Computed values

compound  symmetry  case  functional  remark  result  measured
YCu2Te3  C2/m  (20-1) surface  r2SCAN  on (20−1), O next to Y, H to Te  activation barrier E_a for H₂O(ads) dissociation calculated with the r2SCAN functional 1.21 eV; r2SCAN activation energy for H₂O dissociation from the gas phase 0.33 eV; r2SCAN final-state (FS) energy of H₂O split into neighbouring adsorbates -0.06 eV; E_TS(H₂O dissociation, r²SCAN) 0.325 eV  -
Lu₁₆NbV₁₅O₆₄  No. 119  -  r2SCAN  -  ρ 6.31 g/cm³; energy above the lowest-energy combination of other phases 9 meV atom⁻¹; cohesive energy (E_coh) 6.66 eV per atom  -
Be₁₅GaSn₁₆P₃₂  No. 81  -  HSEsol  -  ρ 4.12 g/cm³; energy above the lowest-energy combination of other phases 29 meV atom⁻¹  -
ZnBeGe2N4  I-4  interstitial B  r2SCAN  -  volume change on inserting one B atom 12.7 Å3; B-induced change in net cell magnetic moment (one atom added) 1 Bohr magnetons  -
Gd₂MgPtO₆  No. 14  -  r2SCAN  -  mean atomic volume 11.8 Å³ per atom  -
In2TeSe2  I41md  (101) surface  r²SCAN+rVV10  -  surface energy 0.52 J/m^2  -
A15 Zr₃Sn  -  (211) slab  r2SCAN  -  surface energy 1.53 J/m^2  -
Rb₂Be₂Si₂O₇  No. 34  -  r2SCAN  -  ρ 3.11 g/cm³; energy above the lowest-energy combination of other phases -1 meV atom⁻¹; cohesive energy (E_coh) 5.76 eV per atom  density 3.2 g/cm³ (single crystal)